First-principles data

Q: What does PBE0-D3(BJ)/SMD//B3LYP-D4 give for H₃PO₄-mediated Si–Ge bond hydrolysis in SiH₃–GeH₃ (SiGe cluster model) in water (3 further explicit waters, etchant at 1 mol/L, direct path with no adduct) (remark: this method missed its lab check; ωB97M-V's barriers for Ge and SiGe are far above those from measured etch rates)?
A: The Gibbs energy barrier at 25 °C (largest rise from the reactants or any minimum reached first) is 116.5 kJ/mol and the log10 of the Eyring rate per bond in s⁻¹ (25 °C, 1 mol/L of etchant) is -7.6.

Q: What does ωB97M-V/SMD//B3LYP-D4 give for the reaction of Ge(OH)₃-OH with OH⁻ in water that cleaves its Ge-O bond (3 further explicit waters, etchant at 1 mol/L, associative path) (remark: this method missed its lab check)?
A: The Gibbs energy barrier at 25 °C (largest rise from the reactants or any minimum reached first) is 43.4 kJ/mol, the log10 of the Eyring rate per bond in s⁻¹ (25 °C, 1 mol/L of etchant) is 5.2 and the log10 of the second-order Eyring rate constant per bond in L mol⁻¹ s⁻¹ (25 °C, dilute limit) is 8.0.

Task: estimate the PBE0-D3(BJ)/SMD//B3LYP-D4 result for In-As bond breaking by OH⁻(aq) in InAs modeled as an In(OH)₂(H₂O)-AsH₂ cluster (1 further explicit water, etchant at 1 mol/L, hydrolysis) (remark: this method missed its lab check; the metal has fewer neighbors than in many solids, so may react far more easily than its film; the metal may hold too few waters; with so few waters the barrier may be far off; ωB97M-V's barriers on metals are below measured ones).
Answer: Gibbs energy barrier at 25 °C (largest rise from the reactants or any minimum reached first) 113.9 kJ/mol and log10 of the Eyring rate per bond in s⁻¹ (25 °C, 1 mol/L of etchant) -7.2

Task: estimate the PBE0-D3(BJ)/SMD//B3LYP-D4 result for Ti–N bond scission by HCl(aq) in the Ti(OH)₃-NHTi(OH)₃ cluster model of an oxidized Ti nitride surface (3 further explicit waters, etchant at 1 mol/L, its parts already together, a path on which the metal first binds the new group) (remark: this method missed its lab check; rough, as its top isn't a saddle; the metal has fewer neighbors than in many solids, so may react far more easily than its film; the metal may hold too few waters; ωB97M-V's barriers on metals are below measured ones; forms with a further bridge, which can be much lower, were left out).
Answer: Gibbs energy barrier at 25 °C (largest rise from the reactants or any minimum reached first) 19.6 kJ/mol and log10 of the Eyring rate per bond in s⁻¹ (25 °C, 1 mol/L of preassociated etchant) 9.4

Task: estimate the ωB97M-V/C-PCM//B3LYP-D4 result for H₂O₂-mediated cleavage of the Zr–N bond in aqueous solution (O–O bond preserved, oxidised zirconium nitride surface modelled as a ZrF₃-NHZr(OH)₃ cluster) (3 further explicit waters, etchant at 1 mol/L, a path on which the metal first binds the new group) (remark: this method missed its lab check; the metal has fewer neighbors than in many solids, so may react far more easily than its film; the metal may hold too few waters; ωB97M-V's barriers on metals are below measured ones; forms with a further bridge, which can be much lower, were left out).
Answer: Gibbs energy barrier at 25 °C (largest rise from the reactants or any minimum reached first) 75.5 kJ/mol and log10 of the Eyring rate per bond in s⁻¹ (25 °C, 1 mol/L of etchant) -0.4

Q: What does ωB97M-V/C-PCM//B3LYP-D4 give for the cleavage of the In–N bond by HF in water for the In(NH₂)₂(NH₃)-NHIn(NH₂)₂(NH₃) cluster model of InN (3 further explicit waters, etchant at 1 mol/L, a path on which the metal first binds the new group) (remark: this method missed its lab check; the metal has fewer neighbors than in many solids, so may react far more easily than its film; the metal may hold too few waters; ωB97M-V's barriers on metals are below measured ones; forms with a further bridge, which can be much lower, were left out)?
A: The Gibbs energy barrier at 25 °C (largest rise from the reactants or any minimum reached first) is 46.6 kJ/mol and the log10 of the Eyring rate per bond in s⁻¹ (25 °C, 1 mol/L of etchant) is 4.6.

Q: What does LC-ωPBE-D3(BJ)/SMD//B3LYP-D4 give for Ge-Ge bond cleavage by F⁻ in the germanium cluster model Ge(GeH₃)(OH)₂-GeH₃ in water (6 further explicit waters, etchant at 1 mol/L, associative path) (remark: this method missed its lab check; ωB97M-V's barriers for Ge and SiGe are far above those from measured etch rates)?
A: The Gibbs energy barrier at 25 °C (largest rise from the reactants or any minimum reached first) is 123.1 kJ/mol and the log10 of the Eyring rate per bond in s⁻¹ (25 °C, 1 mol/L of etchant) is -8.8.

Task: estimate the r2SCAN-D4/SMD//B3LYP-D4 result for the aqueous cleavage of the Si-O bond of Si(OH)3-OAs(OH)2 (a cluster model of arsenic-doped oxide) by HF2⁻ with NH4⁺ (3 further explicit waters, etchant at 1 mol/L, its parts already together, associative path) (remark: this method missed its lab check).
Answer: Gibbs energy barrier at 25 °C (largest rise from the reactants or any minimum reached first) 30.8 kJ/mol and log10 of the Eyring rate per bond in s⁻¹ (25 °C, 1 mol/L of preassociated etchant) 7.4